First-principles data

BaInGa₃ in I-4m2, (001)-plane biaxial strain: +3%, cell clamped out of plane by DFT (r2SCAN) (remark: without LO-TO splitting) -> maximum zone-center phonon frequency (no LO-TO splitting) 181 cm^-1